DFT results

amorphous InGaZnO4 of low density (5.24 g/cm³), Ga atom (bonded to 4 O at 1.81 to 1.87 Å) (the higher in coupling of 2 such), defect-free, quenched sample 5 by HSE06 on r2SCAN geometries (remark: such values missed their lab check; a learned potential made the glass) => quadrupole coupling C_Q of ⁷¹Ga 15.5 MHz